Ir(111)-(2×2) with 0.25 ML of O in fcc sites, surface Ir atom (bonded to H and 9 Ir, and to C of the adsorbate; 1.2 Å below the adsorbate-free surface's top heavy atom) beside intact adsorbed CH2, 0.98 nm⁻² coverage
functional: RPBE ΔSCF on r2SCAN+rVV10 geometries
remark: partly dissociated, with a bond stretched by over 18%; at best metastable, as a reacted form is lower
Ir 4f7/2 BE (vs. E_F, one-point calibration to experiment): 60.56 eV
Ir 4f7/2 CLS relative to the substrate component: -0.25 eV